ZnO (wurtzite, [V_O] = 6.25% of O sites, uncompensated), Zn48O45 cell at zero stress, most favorable ferroelectric switching path found without constraints in 48 formula units | HSE06 on r2SCAN+rVV10 geometries | calculated band gap (at the transition state): 3.00 eV
Si(001)-2×1 with adsorbed H on all spectator sites, band of the symmetric Si-H stretch of SiH3 bonded to Ge (one mode per cell) at the reacting site after the step SiH3Cl(g) → SiH3* + Cl* (at the two atoms of one dimer (bare Ge and bare Ge)), 2.4 nm² supercell | PBEsol (remark: not checked against measurements; the product may have lower forms; rough, from few k-points) | infrared intensity (per cell, summed over both in-plane directions): 55 km/mol
pristine TiN(100), reaction [C4H9S]* + MoCl5 → Cl* + [C4H9S]MoCl4* at a full inhibitor layer of butanethiol (bound by BuSH → C4H9S* + ½ H2; 5.6 per nm²), surface cell area 1.78 nm², p = 10 Pa | transition-state theory on rev-vdW-DF2//r2SCAN+rVV10 (remark: not checked against measurements; from a constrained structure, not a true saddle; in the adsorbed product the ligand only bridges to the surface; other bonds change too; the adsorbed precursor is ionized, so this holds only at about one per cell; the product can fall back, so it assumes a further step that takes 1 s; the reference layer relaxed to a lower form; the top may be a constrained point on the way into the layer; with estimated vibrations) | log10 of the net rate per site in s⁻¹, ignoring competing reactions (250 °C): -24.2 | log10 of the net rate per site in s⁻¹, ignoring competing reactions (400 °C): -22.2 | log10 of the net rate per site in s⁻¹, ignoring competing reactions (550 °C): -20.8
amorphous silicon oxycarbide with 9% C and no H (modelled as Si42C10O64), reaction Si-O + HF → Si-F + H-O of one molecule with one Si-O bond, at one 1.6 Å bond picked as typical, with the attacked Si bonded to 3 O and 1 C, and the leaving O to 2 Si at an angle of 131° to the bond | r2SCAN+rVV10 (remark: this method missed its lab check on reaction energies; the glass is a bond-switching model; the attacked bond doesn't fully break) | reaction energy (from the free gas and the empty glass, negative if favourable): 0.52 eV
clean C54-TiSi2(001), reaction Mo(CO)6 → Mo(CO)5* + CO* (with further changes of bonds), surface cell area 1.57 nm², p = 10 Pa | transition-state theory on optB88-vdW//r2SCAN+rVV10 (remark: r2SCAN+rVV10 missed its lab check on sticking probabilities; includes a rearrangement of the surface; other bonds change too; the adsorbed molecule has a nearly broken bond; the slab has a lower form) | Arrhenius activation energy of the reaction from the adsorbed state (250 °C): 0.40 eV | log10 of the rate constant of the reaction from the adsorbed state in s⁻¹ (250 °C): 9.5 | log10 of the forward rate per site in s⁻¹, ignoring the reverse reaction (250 °C): 4.2
gaseous GeH3(iPr), name: isopropylgermane | ωB97X-D3(BJ) | zero-point energy: 3.199 eV
gas-phase dissociative electron attachment e⁻ + TaO(OMe) → Ta(OMe) + O⁻ | r2SCAN-D4//ωB97X-D3(BJ) (remark: not checked against measurements) | thermochemical threshold energy at 0 K: 7.01 eV
H-atom loss on electron ionization of gaseous Zr(O)H2 (products: Zr(O)H⁺ + H + 2 e⁻) | r2SCAN-D4//ωB97X-D3(BJ) (remark: not checked against measurements) | thermochemical threshold energy at 0 K: 9.93 eV
bare Mo(110) surface, reaction [CH3O3S]* + MoCl5 → Cl* + [CH3O3S]MoCl4* at a full inhibitor layer of methanesulfonic acid (bound by MeSO3H → CH3SO3* + ½ H2; 5.9 per nm²), less one molecule per cell,, surface cell area 1.54 nm², p = 10 Pa | transition-state theory on optB88-vdW//r2SCAN+rVV10 (remark: not checked against measurements; each molecule is taken to wait as the bound ion; from a constrained structure, not a true saddle; the reference layer relaxed to a lower form; the top may be a constrained point on the way into the layer; with estimated vibrations) | log10 of the reverse rate constant in s⁻¹ (400 °C): 6.8
SiN(CH3)2_ads + H_ads -> HN(CH3)2_ads + Si_ads on CoSi(100) (mixed Co/Si-terminated) | RPBE//rev-vdW-DF2 (remark: the saddle is only one stage's, and another may be higher; DFT didn't follow the whole path) | activation barrier from the separately adsorbed reactants: 0.63 eV
gas-phase reaction WCl5 + cyclo[NHSiH2NHSiH2] → W(cyclo[NSiH2NHSiH2])Cl4 + HCl, second reactant: a molecular model of a silazane ring of two Si; surface modeled: silicon nitride | r2SCAN-D4//ωB97X-D3(BJ) (remark: not checked against measurements; a structure keeps a stray imaginary mode; strong spin-orbit coupling is left out) | activation enthalpy at 298 K (from separated reactants, doublet path): -19.5 kJ/mol
a-GaZnO (Ga:Zn = 1:1), Ga atom (with a share of the trapped electrons; neighbours O at 1.82, 1.92 and 1.96 Å; nearest metal Zn at 2.43 Å; 1.38 Å from the defect) at an O vacancy (charge 0; the missing O was bonded to 2 Ga and 1 Zn; nearest metals Ga at 1.4 Å, Zn at 1.8 Å, Ga at 2.1 Å, Ga at 3.3 Å and Zn at 3.3 Å) | HSE06 ΔSCF on r2SCAN geometries (remark: not checked against measurements; a learned potential made the glass) | core-level Ga 2p binding-energy shift (relative to its element's mean in the defect-free film): -0.41 eV
bare m-HfO2(-111) surface, C atom (bonded to 3 H and C; 2.2 Å above the adsorbate-free surface's top heavy atom; one of 2 alike) of intact adsorbed GaEt3, at a coverage of 0.76/nm² | PBEsol ΔSCF on r2SCAN+rVV10 geometries (remark: its lab check passed, but had no case like this) | core-level C 1s binding energy (from the vacuum level of the adsorbate-free surface, calibrated to one measured line): 289.27 eV
fluorinated α-Al2O3(0001), with 15.3 bridging F per nm², etch step *AlF3 + *O + HF(g) + HF(g) → *AlF3-F + *O-H + HF(g) (HF splitting its H-F bond over AlF3 and O, with a second HF as the proton's relay), surface unit cell of 1.37 nm² | r2SCAN+rVV10 (remark: not checked against measurements; a lower path may exist; a surface atom is also pulled from its site) | activation barrier (from the adsorbed state): 3.54 eV | transition-state energy (relative to the separated reactants): 2.96 eV | reverse barrier (from the adsorbed products): 3.06 eV
InGaZnO4 in a low-density amorphous state at 5.53 g/cm³, O atom (bonded to 1 Ga and 3 Zn; 2.65 Å from the defect) at interstitial H (charge -1; as H on metal; nearest metals Zn at 1.8 Å, In at 1.9 Å, Ga at 2.6 Å, Zn at 2.7 Å and Ga at 3.4 Å) | r2SCAN (remark: such values missed their lab check; a learned potential made the glass; usually not the lowest form at this charge; the sign means little, as η is near 1) | quadrupole coupling C_Q of ¹⁷O: 1.48 MHz | field-gradient asymmetry η: 0.97
adsorbed SiI2N(CH3)2 on Si-terminated NbSi2(10-12) | optB88-vdW//rev-vdW-DF2 (remark: the same calculation in rev-vdW-DF2 missed its lab check; some starts fell apart, so it may be short-lived) | formation energy (against CH4(g), NH3(g), SiH4(g), HI(g) and H2(g)): -1.82 eV
the aqueous equilibrium [Hg(H2O)6]²⁺ + C2H8N2 ⇌ [Hg(C2H8N2)(H2O)3]²⁺ + 3 H2O, ligand, in any protonation state: ethylenediamine | ωB97M-V/SMD//B3LYP-D4 with no outer waters (remark: this method missed its lab check; the method's mean absolute error on like measurements is 8.1 log units) | log10 of the binding constant at 25 °C: 17.2 | standard Gibbs energy of reaction at 25 °C: -97.9 kJ/mol
Ga/Nb co-substituted Pca2₁ ZrO2 (Ga on 3.12% of cation sites, Nb on 3.12% of cation sites), relaxed lattice parameters and positions (zero stress), one Zr30GaNbO64 SQS, no configurational averaging | r2SCAN+rVV10 | effective coordination number of Ga: 5.4 | mean bond length of Ga: 2.016 Å | effective coordination number of Zr: 6.7 | mean bond length of Zr: 2.143 Å | effective coordination number of Nb: 6.3 | mean bond length of Nb: 2.038 Å
pristine Ir(111), Cl atom (bonded to Mo, and to Ir of the surface; Cl-Mo 2.82 Å, Cl-surface Ir 2.36 Å) of intact adsorbed MoOCl4, at a coverage of 0.98/nm² | r2SCAN ΔSCF on r2SCAN+rVV10 geometries (remark: its lab check passed, but had no case like this; partly dissociated, with a bond stretched by over 18%; at best metastable, as a reacted form is lower) | core-level Cl 2p3/2 binding energy (from the Fermi level, calibrated to one measured line): 197.54 eV
α-cristobalite SiO2(101) surface with 4.9 single silanols/nm², etch step (*O)3Si(SH) + HCl(g) → (*O)3SiCl + H2S(g) (HCl replacing SH), 1.63 nm² supercell | RPBE//r2SCAN+rVV10 (remark: not checked against measurements) | adsorption energy before reaction (negative if bound): -0.17 eV | reaction energy (from the separated reactants to the separated products): -0.35 eV | reaction energy (from the separated reactants to the adsorbed products, before desorption): -0.49 eV | desorption energy of the gaseous product: 0.14 eV
amorphous Si3N4 with surface densities of 4.3 NH2 and 4.3 NH per nm², reaction tBuCOOH → O2CtBu* + H* (by O-H scission, opening one of the surface's Si-N bonds; tBuCOOH = pivalic acid), 1.16 nm² surface unit cell | HSE06-D3(BJ)//r2SCAN+rVV10 (remark: not checked against measurements; its edge-sharing tetrahedra may be unusually reactive; one patch of a glass that a learned potential made; the slab has a lower form) | reaction energy (from the separated reactants to the adsorbed products): -1.32 eV
dissociation of adsorbed SiN(CH3)2 into adsorbed N(CH3)2 and an adsorbed Si atom on Si-terminated CoSi2(111) | harmonic transition-state theory on rev-vdW-DF2 (remark: this method missed its lab check on barriers; the saddle has no imaginary mode on a rigid slab) | log10 of the forward rate constant in s⁻¹ (200 °C): 8.1 | log10 of the forward rate constant in s⁻¹ (300 °C): 8.9 | log10 of the forward rate constant in s⁻¹ (400 °C): 9.4 | log10 of the backward rate constant in s⁻¹ (300 °C, per site at unit coverages): 10.4
dissociative electron attachment to gas-phase CuH2 yielding H⁻ and CuH | r2SCAN-D4//ωB97X-D3(BJ) (remark: not checked against measurements) | thermochemical threshold energy at 0 K: 0.93 eV
the reaction RhCl(PF3)2* → RhCl(PF3)* + PF3* on Rh(111) precovered with 10.2 Si per nm², 1.57 nm² cell | rev-vdW-DF2 (remark: this method missed its lab check on clean surfaces' barriers; the surface itself rearranges; only an estimate, as no saddle converged) | energy of the transition state relative to the gas-phase reactant: -3.30 eV
AlH2(acac) adsorbed on Al/Ir-terminated IrAl(110), acac: acetylacetonate | rev-vdW-DF2 (remark: a bond is so stretched that an adsorbate may be little more than its pieces) | shortest bond from adsorbate Al to surface Ir: 2.44 Å | shortest bond from adsorbate Al to surface Al: 2.96 Å | shortest bond from adsorbate H to surface Ir: 1.64 Å | longest C-C bond length within the adsorbate: 1.49 Å | Al-O bond length within the adsorbate: 1.82 Å | C-O bond length within the adsorbate: 1.30 Å
OH-covered wurtzite ZnO(0001) with 5.6 bridging OH groups per nm², reaction O-H* + HfCl4 → O-HfCl3* + HCl (first ligand exchange), surface cell area 1.08 nm² | RPBE//r2SCAN+rVV10 (remark: not checked against measurements; a more strongly bound state lies off this path; the polar slab has an unscreened field) | adsorption energy before reaction (negative if bound): -2.12 eV
O in place of one Al atom 4.1 Å below the Al/Co-terminated CoAl(110) surface, O relaxes off the site | BEEF-vdW on rescaled rev-vdW-DF2 geometries (remark: the same calculation in rev-vdW-DF2 missed its lab check on pure metals) | substitution energy (O taken from gaseous H2O minus H2, Al returned to solid Al): 4.59 eV
gaseous GaI3, name: gallium triiodide | ωB97M-V//ωB97X-D3(BJ) | change in the cation's energy on relaxing from the neutral's geometry: -0.50 eV | change in the anion's energy on relaxing from the neutral's geometry: -1.23 eV
CH2CHCHCH2(ads) → CH2CHCHCH(ads) + H(ads) on the Ru(0001) surface | harmonic transition-state theory on rev-vdW-DF2 (remark: this method missed its lab check on barriers) | log10 of the forward rate constant in s⁻¹ (200 °C): 10.3 | log10 of the forward rate constant in s⁻¹ (300 °C): 10.8 | log10 of the forward rate constant in s⁻¹ (400 °C): 11.1 | log10 of the backward rate constant in s⁻¹ (300 °C, per site at unit coverages): 7.3 | log10 of the reaction probability per collision from the gas (300 °C): 0.0
Zr5Al3C (P63/mcm), relaxed using the r2SCAN functional | PBEsol | product ρλ of resistivity and mean free path (constant mean free path, along a): 36.4 ×10⁻¹⁶ Ω m² | product ρλ of resistivity and mean free path (constant mean free path, along c): 7.40 ×10⁻¹⁶ Ω m² | product ρλ of resistivity and mean free path (constant mean free path, from the conductivity's mean over directions): 15.8 ×10⁻¹⁶ Ω m²
Mg-substituted, oxygen-deficient TiO2 (α-PbO2 type, 1 Ti replaced and 1 O removed per 12 f.u.), lowest-energy configuration found, zero stress | HSE06 on r2SCAN+rVV10 geometries (remark: the same calculation in r2SCAN+rVV10 missed its lab check; these methods wrongly put other TiO2 phases below rutile; the α-PbO2-type cell's phonons weren't tested) | energy relative to the rutile phase: 9.6 meV per formula unit
the gas-phase ion-pair formation e⁻ + C2F3I → CFICF⁺ (rearranged) + F⁻ + e⁻, parent molecule: trifluoroiodoethylene | CCSD(T)//ωB97X-D3(BJ) (remark: not checked against measurements) | thermochemical threshold energy at 0 K: 10.99 eV